First-principles data

We ran rev-vdW-DF2 on SiH2I2 on Si-precovered (13.7 nm⁻²), Si-terminated NbSi2(10-12) (periodic surface cell of 1.53 square nanometres) (remark: the layer has a lower arrangement that the search missed) and found that its maximum I-Si bond length within the adsorbate is 2.47 angstrom and its length of the Si–H bond in the adsorbed state is 1.49 angstrom.